Simulation summary

Q: What does r2SCAN give for Tl₂O₃ [Pbcn, no. 60]?
A: The shear modulus is 39 GPa and the Young's modulus is 107 GPa.

Task: estimate the r²SCAN+rVV10 result for LiPaO3 [R3c].
Answer: volume 13.0 Å³/atom